First-principles data

MnTe2 (manganese ditelluride) (space group P-3m1), isolated sheet, 3-layer slab by DFT-LDA (remark: doubtful) => MCA energy (positive for easy-axis anisotropy) 0.308 meV atom⁻¹